{"compound": "MnCu2", "space_group": "Pnma", "system": "+4.5% [100] uniaxial strain, lateral dimensions fixed", "method": "SevenNet-0 (machine-learned potential)", "remark": "doubtful: it relaxed to a cell whose proportions differ from the given one's by over 8%", "energy relative to the unstrained structure [meV/atom]": 10.40, "uniaxial normal stress (compression negative) [GPa]": 5.285}
{"compound": "α-quartz silica", "space_group": "P3221", "system": "ε_biax = +1% in the (0001) plane", "method": "Tersoff (force field)", "energy relative to the unstrained structure [meV/atom]": 0.894, "average in-plane stress (tensile positive) [GPa]": 1.053}
{"compound": "FeCoNi2", "space_group": "Pmmm", "system": "-3% (001) biaxial strain, out-of-plane dimension fixed", "method": "EAM (force field)", "energy relative to the unstrained structure [meV/atom]": 26.70, "average in-plane stress (tensile positive) [GPa]": -13.85}
{"compound": "Al2TaNbO8", "space_group": "Cm", "system": "+3% uniaxial strain along [100], other dimensions held", "method": "PET-MAD-S 1.6 (machine-learned potential)", "energy relative to the unstrained structure [meV/atom]": 7.926, "uniaxial normal stress (compression negative) [GPa]": 6.747}